DFT results

| Crystal | Space group | System | Method | WF [eV] |
|---|---|---|---|---|
| Ba2PtAs2 | C2/m, #12 | (010) face, 8.5 Å thick | DFT-PBEsol | 2.98 |